r2SCAN on HSE06 geometries gives the point defect Ptᵢ in β-silicon nitride (charge +1, spin 1/2, about Ci symmetry, nucleus: N with 3 Si at 1.77 Å and 1 Pt at 2.40 Å, 2.4 Å from the atom with the most spin, mean of 4 alike) a CQ(¹⁴N) of -0.87 MHz and a site spin magnetisation (Voronoi-cell integration) of 0.081 electrons.
transition-state theory on ωB97M-V//r2SCAN+rVV10 predicts that the reaction CHO2* + H2O → HCOOH + OH* at a full inhibitor layer of HCOOH (bound by HCOOH + OH* → CHO2* + H2O; 4.1 per nm²) on amorphous SiO₂ with 4.1×10¹⁴ OH/cm² (1.45 nm² cell, gas at 10 Pa) (remark: r2SCAN+rVV10 missed its lab check on layers' densities and losses; one patch of a glass that a learned potential made; the reference surface relaxed to a lower form; the slab has a lower form) has an Arrhenius activation energy of the reaction from the adsorbed state at 250 °C of 0.36 eV, a log10 of the surface reaction rate constant relative to the adsorbed state, k in s⁻¹, T = 250 °C of 6.9, a lg(k_rev/s⁻¹), T = 250 °C of 5.5, a kB T² d ln k_des/dT for the gaseous product at 250 °C of 0.41 eV, a base-10 logarithm of the product desorption rate constant in s⁻¹ at 250 °C of 12.2 and a log10 of the reactive sticking probability at 250 °C of -3.9.
r2SCAN meta-GGA predicts that an O atom (neighbours Ga at 1.83 Å (which has 4 O), Ga at 1.90 Å (5 O), Ga at 1.94 Å (5 O); H at 2.26 Å; 2.26 Å from the defect) at interstitial H (charge 0; as H on metal; nearest metals Ga at 2.1 Å, Ga at 2.1 Å, Ga at 2.6 Å, Ga at 3.0 Å and Ga at 3.1 Å) in amorphous ternary oxide containing indium and gallium in a mole ratio of 1 to 5 (remark: a learned potential made the glass; this form is never the stable one in HSE06) has an A_iso(¹⁷O) of -28.2 MHz, a ¹⁷O hyperfine principal value (smallest in magnitude) of -14.0 MHz, a principal ¹⁷O HFCC (middle in magnitude) of -14.6 MHz and a ¹⁷O hyperfine coupling Azz (largest-magnitude principal value) of -55.9 MHz.
r2SCAN+rVV10 gives a surface Ti atom (bonded to 5 O; 0.9 Å below the surface's top heavy atom; one of 6 alike) of clean anatase TiO₂(101) a smallest bonded Ti–O distance of 1.77 Å and a longest Ti–O bond length of 2.03 Å.
transition-state theory on HSE06-D3(BJ)//r2SCAN+rVV10 predicts that the reaction O-H* + Hf(MeCp)2Me(OMe) → O-Hf(MeCp)Me(OMe)* + MeCpH (first ligand exchange) on monoclinic HfO₂(-111) with hydroxyl coverages of 2.3 OH/nm² (terminal) and 2.3 OH/nm² (bridging) (1.31 nm² cell) (remark: r2SCAN+rVV10 missed its lab check on barriers; a higher saddle may lie on the way; crowded by its periodic images) has a log10 k (s⁻¹) for barrier crossing from the adsorbed state, 100 °C of -3.9, a log10 k (s⁻¹) for barrier crossing from the adsorbed state, 200 °C of -0.4, a log10 k (s⁻¹) for barrier crossing from the adsorbed state, 300 °C of 1.9 and a log10 k (s⁻¹) for barrier crossing from the adsorbed state, 400 °C of 3.5.
r2SCAN on r2SCAN+rVV10 geometries gives a C atom (in C13H17HfO; bonded to 3 H and O) of reacted Hf(MeCp)2Me(OMe) (split into C13H17HfO (on Ru) and CH3 (on Ru)) on Ru(0001) (clean surface) (coverage 0.63 per nm²) (remark: other products may be lower) a Bader charge on C in the ground state of 0.47 e, a Bader charge on C in the core-hole state, including the charge of the hole of -0.58 e and an adsorbate Bader electron gain in the core-hole state (overstates charge transfer) of 0.57.
HSE06-D3(BJ)//r2SCAN+rVV10 gives the reaction H* + H* → H2(g) (recombinative desorption) at neighbouring atoms of two dimers in one row (Si-H and Si-H) on otherwise clean 2×1-reconstructed Si(001) with the first atom's dimer partner replaced by one P atom (2.36 nm² cell) (remark: r2SCAN+rVV10 missed its lab check on barriers; a bare dimer is flat rather than buckled in some state; its electronic state is in doubt) an activation energy of 2.23 eV and a reverse barrier from the adsorbed products of 0.14 eV.
r2SCAN meta-GGA predicts that a Zn atom (bonded to 4 O at 1.94 to 2.03 Å) in amorphous In-Ga-Zn oxide (In:Ga:Zn = 3:1:2) (defect-free, quenched sample 3) (remark: such values missed their lab check; a learned potential made the glass) has a ⁶⁷Zn C_Q of 21.0 MHz and an asymmetry parameter of the nuclear quadrupole interaction of 0.67.
ωB97M-V//ωB97X-D3(BJ) gives the electron-induced dipolar dissociation of gaseous GaF₂(OH) into GaF₂⁺ and OH⁻ (remark: not checked against measurements) a thermodynamic threshold (T = 0 K) of 11.73 eV.
r2SCAN with a full core hole gives an O atom (neighbours Ga at 1.81 Å (which has 4 O), Zn at 1.93 Å (4 O), In at 2.09 Å (5 O)) in amorphous mixed oxide of indium, gallium and zinc in the atomic proportions 1:3:2 (defect-free, quenched sample 4, 1 eV broadening, energy scale calibrated to ZnO's measured peak) (remark: such values missed their lab check; a learned potential made the glass) an E_onset (O K-edge, σ = 0.25 Mb) of 532.15 eV, an O K-edge XAS intensity-weighted average energy (IWAE, 528–548 eV) of 538.83 eV, a X-ray absorption peak energy Ep (O K edge, 1st of 4 peaks) of 536.3 eV, an E_peak (O K-edge XAS, 2nd of 4 peaks) of 539.9 eV, an energy position of peak 3 of 4 in the O K-edge absorption spectrum of 542.0 eV and an O K-edge NEXAFS peak position (4th of 4) of 547.0 eV.
r2SCAN+rVV10 gives layered hexagonal (held flat) GaN with Sc on 8.33% of the cation sites (clamped to the wurtzite phase's (0001) plane at -1% biaxial strain, one quasi-random Ga44Sc4N48 cell) an effective number of nearest neighbors of Ga of 3.0, an average bond length lav of Ga of 1.826 Å, an effective number of nearest neighbors of Sc of 4.1, an average bond length lav of Sc of 2.032 Å, an effective number of nearest neighbors of N of 3.0 and an average bond length lav of N of 1.836 Å.
r2SCAN on r2SCAN+rVV10 geometries predicts that a Zn atom (in C2H5Zn; bonded to C, and to 3 O of the surface) of reacted ZnEt2 (split into C2H5Zn (on O) and C2H5 (on Al)) on amorphous Al2O3 with 7.2 OH per nm² (coverage 0.45 per nm²) (remark: one small patch, and a learned potential made the glass; the surface is metastable, as it has a lower form; other products may be lower) has a Bader charge on Zn in the ground state of 1.08 e, a Bader charge on Zn in the core-hole state, including the charge of the hole of 1.66 e and an adsorbate Bader electron gain in the core-hole state (overstates charge transfer) of 0.22.